compound, system, theory, remark, result
N vacancy with added OH near the interface of Si3N4 on the polar faces of GaN, "interface 1 (Si3N4 on Ga-polar GaN(0001)), 1.4 Å into the GaN", HSE06 hybrid DFT, one site in one model; the passivant doesn't stay bonded at the defect; includes a wider rearrangement of the stack; this method missed its lab check, "ε(+2/0) − E_VBM, GaN 1.89 eV"
interstitial O atom near the interface of SiO2 with GaN(1-100), "distance to interface 1 = 0.5 Å, in a-SiO2, CN(Si) = 2 at q = 0, CN(Si) = 2 at q = -2", r2SCAN meta-GGA, one site in one model; one charge is only metastable; the defect moves or rebonds away from this site; the same calculation in HSE06 missed its lab check, "ε(0/-1) − E_VBM, GaN 2.50 eV"
"Ga-site vacancy with 3 H atoms added, near the interface of Al2O3 on (0001) GaN", "interface 1 (Al2O3 on Ga-polar GaN(0001)), 0.8 Å into the GaN", TASK, one site in one model; a metastable level in HSE06; the defect moves or rebonds away from this site; includes a wider rearrangement of the stack; the same calculation in HSE06 missed its lab check, "ε(+3/+2) − E_VBM, GaN 0.92 eV"